Calculated properties

Rh5Ti3 in Pbam, neutral Ti vacancy (V_Ti), site 2a at 0 0 0, Ti-rich | r2SCAN | E_f (unrelaxed) 3.79 eV | total magnetic moment change ΔM 0.0 μ_B
zinc-blende indium monophosphide in F-43m, Ti atom occupying an In lattice site (Ti_In) | r²SCAN+rVV10 with HSE06 band edges | (+/0) thermodynamic transition level above the valence band edge 0.88 eV | (+/0) thermodynamic transition level below the conduction band edge 0.53 eV; vs observed: InP (F-43m): defect level below the conduction band 0.54 eV (for Ti, donor, Ti4+/Ti3+, DLTS), defect level below the conduction band 0.63 eV (for Ti, donor, substitutional, DLTS)